When a neutral aluminum interstitial (Alᵢ) in H-phase Ti₂AlN (calculated in a cell of 32 atoms) is calculated with PBEsol, the largest shift of a host atom is 0.839 Å.